Simulation summary

According to MACE-MPA-0 (machine-learned potential), the lanthanum yttrium scandium oxide La3YSc2O9 (space group P3m1, trigonal) has a mean atomic volume of 14.4 Å3/atom.
According to WC, the calcium silver germanide CaAg6Ge2 (space group P4/mmm, tetragonal) (on the lattice of CaAg6Sn2) has a DOS within ~0.2 eV of EF of 0.283 states/eV per atom.
According to HSE06, AgCdAsS4 (space group I-4, tetragonal) has a calculated Eg of 2.63 eV.
According to MACE-MPA-0 (machine-learned potential), PtO (space group P63mc) has a formation energy of 0.05 eV atom⁻¹. In experiments on PtO (P42/mmc), the formation enthalpy is -71.2 kJ/mol (298 K).
At the PBEsol level, NiAgCu2 (space group P2/m) shows a frequency of the lowest Γ-point optical mode (negative values denote imaginary frequencies) of 80.80 cm⁻¹.
According to LDA, Al6N4PAs (space group P3m1, trigonal) (remark: doubtful: it includes the strain energy of another functional's geometry) has a formation energy of -1.03 eV atom⁻¹.
According to PBEsol, Mo4Al intermetallic (space group I4/m, tetragonal) has a mean atomic volume of 15.1 Å3/atom.
At the G0W0+BSE level, AlGeTaO6 (space group P4_2nm, tetragonal) shows a n(589 nm) with excitonic effects of 2.094.
According to r²SCAN+D3(BJ)-ATM+SOC, C4H20B4Cl2N2O6 (space group P-1, triclinic) (at 3 GPa) has a mean atomic volume of 8.0 Å3/atom.
According to PBEsol+SOC, CuCrS2 (space group P63/mmc) has an electron band mass of 0.73 mₑ.
At the MGGAC level, the iridium germanide Ir8Ge (space group I4/mmm, tetragonal) (+3% biaxial strain in the (110) plane, other dimensions held) shows a calculated Eg of 0.00 eV.
According to PET-OMat-S (machine-learned potential), the barium cobalt sodium nitride Ba2CoNaN (space group P4/mmm, tetragonal) has a mean atomic volume of 25.9 Å3/atom.
According to SevenNet-l3i5 (machine-learned potential), Sn5STe4 (space group R3m) has a bulk modulus of 34 GPa.
According to AM05, V3Al2C2N3 (space group R3m, rhombohedral) (-3% biaxial strain in the (10-10) plane) has a DOS within ~0.2 eV of EF of 0.364 states/eV per atom.
According to r2SCAN, Ni5Co2Cu4 intermetallic (space group Cm, monoclinic) has a formation energy of 0.07 eV atom⁻¹.
At the RS-DDH level, Rb2TeCl4Br2 (space group I4/mmm) (-0.8% uniaxial strain along [110]) shows a calculated direct gap Eg,dir of 4.221 eV.